First-principles data

| Formula | Case | Functional | Remark | Result |
|---|---|---|---|---|
| an adlayer of HCOO on Rh(100) | 1.16 nm² cell | r2SCAN+rVV10//rev-vdW-DF2 | a forced packing, past saturation | ΔE_f per adsorbate at θ = 11.2 nm⁻² (ref. H2O(g), CH4(g), H2(g)) 2.33 eV; ΔE_f per adsorbate at θ = 12.0 nm⁻² (ref. H2O(g), CH4(g), H2(g)) 2.59 eV |
| N overlayer of adatoms on Al-terminated Ni2Al3(10-11) | A = 1.21 nm² | RPBE//rev-vdW-DF2 | not checked against measurements; the surface itself rearranges | mean formation energy per adsorbate at 10.8 per nm², against N2(g) -0.96 eV |
| Ir(100) with an adlayer of B atoms | A = 1.19 nm² | RPBE//rev-vdW-DF2 | the surface itself rearranges; lies above a mixture of thinner and denser layers in rev-vdW-DF2 | integral formation energy per adsorbate at 13.4 nm⁻², BH3(g)/H2(g) references -1.60 eV |
| atomic Cl adsorbed on the Al-terminated (110) surface of D0₂₃ ZrAl3 | A = 1.47 nm² | rev-vdW-DF2 | not checked against measurements | mean formation energy per adsorbate at 9.5 per nm², against Cl2(g) -2.23 eV; mean formation energy per adsorbate at 10.2 per nm², against Cl2(g) -2.20 eV |